DFT results

crystal, space group, method, γ_surf [J m⁻²]
tetragonal BiZr₂O₂ (105), "I4/mmm, no. 139", r2SCAN+rVV10, 1.19
orthorhombic PbAl₂O₄ (110), "Ama2, no. 40", r2SCAN, 1.27
orthorhombic La₂Cu₂Sn (041), "Cmmm, no. 65", r2SCAN, 0.81
tetragonal MnFeAl (103), "P4/nmm, no. 129", r2SCAN, 1.79